We ran HSE06 on orthorhombic ytterbium dihydride (+1% [100] uniaxial strain) (remark: 4f levels left out) and found that its calculated band gap is 3.9 eV.
We ran HSE06 on Hg2ZnS3 in #156 and found that its calculated band gap is 1.0 eV.
When InLiH2F2 in R3m is calculated with HSE06@PBE, the calculated band gap is 3.2 eV.
When TaSi3C4 in #156 is calculated with r2SCAN+SOC, the calculated band gap is 0.0 eV.